DFT results

Compound; Symmetry; Theory; Mean atomic volume [Å³/atom]
Ba2AlSiP; #11; r2SCAN+D3(BJ); 32.0